WTaTi (Imma, orthorhombic), -2.4% uniaxial strain along [001] | PBE | DOS near EF (about ±0.2 eV): 0.924 states/eV per atom
Zr2CN (C2/m) | TPSS | DOS near EF (about ±0.2 eV): 0.257 states/eV per atom
Si2CGe (P3m1, trigonal) | revPBE | DOS near EF (about ±0.2 eV): 0.204 states/eV per atom
BC2O (Pmm2, orthorhombic), on the lattice of BC2N | revPBE | DOS near EF (about ±0.2 eV): 0.212 states/eV per atom | average electron speed at the Fermi level: 5.609 10⁵ m/s
PdIrGeSi (Pm, monoclinic), +1.2% biaxial strain in the (100) plane | LDA | DOS near EF (about ±0.2 eV): 0.172 states/eV per atom | ΔE vs. the undeformed cell: 3.990 meV atom⁻¹ | half-trace of the in-plane stress tensor (compression negative): 3.656 GPa
ordered Hf0.5Ti0.5Se2 (I-4m2, tetragonal), at 5 GPa | PBE | DOS near EF (about ±0.2 eV): 0.275 states/eV per atom
YIr2Si2 (I4/mmm), at 9 GPa | PBE | DOS near EF (about ±0.2 eV): 0.340 states/eV per atom
Nb3Mo3PtAl (R3), -1% uniaxial strain along [0001] | PBE | DOS near EF (about ±0.2 eV): 1.198 states/eV per atom | ΔE vs. the undeformed cell: 0.933 meV atom⁻¹ | uniaxial stress (tension positive): -1.960 GPa
TaMnPSb (P3m1, trigonal), at 2 GPa | AM05 | DOS near EF (about ±0.2 eV): 0.424 states/eV per atom | average electron speed at the Fermi level: 3.005 10⁵ m/s | spin polarization near the Fermi level: -27.62 % | largest atomic spin magnetic moment: 1.887 Bohr magnetons
ScBN2 (Pmm2), on the lattice of AlBN2 | r2SCAN+rVV10 | DOS near EF (about ±0.2 eV): 0.141 states/eV per atom
VZrHfN3 (P3m1, trigonal) | r2SCAN+D3(BJ)-ATM (remark: doubtful) | DOS near EF (about ±0.2 eV): 0.485 states/eV per atom
MoAlGeN (P-6m2, hexagonal), at 1.5 GPa | PBEsol | DOS near EF (about ±0.2 eV): 0.508 states/eV per atom